PET-OMAD-S (machine-learned potential) gives Nb(Zr) in ZrTi2N3 in #164 (1 out of 4) a substitutional energy of 1.30 eV.
r2SCAN+rVV10 predicts that the (010) surface plane of NbVO5 in #8 (d_slab = 9.2 Å) has a CBM depth below vacuum of 4.95 eV.
DFT-PBEsol predicts that AgGaSeTe in #5 has a unit-cell edge length a of 8.634 angstrom, a lattice constant b of 11.57 angstrom, a lattice parameter c of 6.025 angstrom, a volumetric mass density of 5.913 g cm⁻³, an average nearest-neighbor distance ⟨d_NN⟩ of 2.536 angstrom and a mean Ga–neighbor distance (4 nearest neighbors) of 2.531 angstrom.
PET-OMAD-S (machine-learned potential) predicts that the (110) surface plane of rock salt indium phosphide in #225 (d_slab = 5.9 Å) has a surface energy σ of 0.83 J/m^2. In experiments on InP (F-43m), the surface energy is 0.86 J/m² ((110) face, fracture surface energy).